r²SCAN+U gives trigonal LaMoP₂O₈ (space group P3̄m1) a Bader partial charge averaged over La sites of 2.31 e, a Bader partial charge averaged over Mo sites of 2.14 e, a Bader partial charge averaged over P sites of 3.90 e and a Bader partial charge averaged over O sites of -1.53 e.

r²SCAN+rVV10 gives NaHgBr3 (space group P-1) a Bader partial charge averaged over Na sites of 0.88 e, a Bader partial charge averaged over Hg sites of 0.75 e and a Bader partial charge averaged over Br sites of -0.54 e.

r2SCAN gives monoclinic Ir₃Ru₂Ni (space group P2₁/m) a Bader partial charge averaged over Ni sites of 0.22 e, a Bader partial charge averaged over Ru sites of 0.26 e and a Bader partial charge averaged over Ir sites of -0.24 e.

r2SCAN predicts that tetragonal PdRu₂Ti₃ (space group P4/mmm) has a Bader partial charge averaged over Ti sites of 1.43 e, a Bader partial charge averaged over Ru sites of -1.49 e and a Bader partial charge averaged over Pd sites of -1.31 e.

r2SCAN predicts that monoclinic Pt₄Rh₂Mo (space group C2/m) has a Bader partial charge averaged over Mo sites of 1.21 e, a Bader partial charge averaged over Rh sites of -0.06 e and a Bader partial charge averaged over Pt sites of -0.27 e.

r²SCAN+rVV10 predicts that triclinic (H₃O)C₂O₂Cl₃·5H₂O (space group P1̄) has a Bader partial charge averaged over C sites of 1.12 e, a Bader partial charge averaged over H sites of 0.65 e, a Bader partial charge averaged over O sites of -1.27 e and a Bader partial charge averaged over Cl sites of -0.17 e.

r²SCAN+U predicts that Fe2(PO4)3 (space group R-3c) has a Bader partial charge averaged over Fe sites of 2.10 e, a Bader partial charge averaged over P sites of 3.91 e and a Bader partial charge averaged over O sites of -1.33 e.

r2SCAN predicts that orthorhombic Pd₅SrGe₃ (space group Cmcm) has a Bader partial charge averaged over Sr sites of 1.46 e, a Bader partial charge averaged over Pd sites of -0.41 e and a Bader partial charge averaged over Ge sites of 0.19 e.

r2SCAN gives rhombohedral Ti₆ZrGe₄ (space group R3̄m) a Bader partial charge averaged over Zr sites of 1.48 e, a Bader partial charge averaged over Ti sites of 0.90 e and a Bader partial charge averaged over Ge sites of -1.73 e.

r2SCAN gives tetragonal AlFe₂Ge (space group P4/mmm) a Bader partial charge averaged over Fe sites of -0.70 e, a Bader partial charge averaged over Al sites of 1.84 e and a Bader partial charge averaged over Ge sites of -0.45 e.

r²SCAN+rVV10 predicts that AuMo6Se6 (space group C2/m) has a Bader partial charge averaged over Au sites of 0.02 e, a Bader partial charge averaged over Mo sites of 0.66 e and a Bader partial charge averaged over Se sites of -0.67 e.

r2SCAN gives Ti3IrAl2C (space group Fd-3m) a Bader partial charge averaged over Ti sites of 1.41 e, a Bader partial charge averaged over Ir sites of -4.34 e, a Bader partial charge averaged over Al sites of 1.15 e and a Bader partial charge averaged over C sites of -2.18 e.